DFT results

Sc4GeTeSe2 (P2/m), neutral Se vacancy (site 2 of 2), 32-atom cell, from the pure elements by optB88-vdW (remark: doubtful: it includes the strain energy of another functional's geometry) -> ΔEf 4.5 eV